Simulation summary

Compound, Symmetry, Theory, B_0 [GPa]
Ba2GeN, Pnma, r²SCAN+rVV10, 39
Mg4Ir2InSn, P-6m2, r2SCAN, 99